First-principles data

r2SCAN+rVV10 predicts that Li7CaBi (P3m1) has a bulk modulus K of 18 GPa.